[HSE06] Ga vacancy near the interface of SiO2 on the polar faces of Al0.25Ga0.75N, depth 5.8 Å into Al0.25Ga0.75N from interface 1 (metal-face Al0.25Ga0.75N(0001)/SiO2 interface), bonded to 4 N (remark: one site in one model; a metastable level; a broken-symmetry spin state; this method missed its lab check): E(+1/0) − EV, with EV of Al0.25Ga0.75N = 0.89 eV, trap depth below the Al0.25Ga0.75N conduction band edge, +1/0 transition = 2.83 eV, thermodynamic charge-state transition energy (+1/0) measured from the valence band top of amorphous SiO2 = 1.78 eV, thermodynamic transition level (+1/0), energy below the conduction band minimum of amorphous SiO2 = 5.69 eV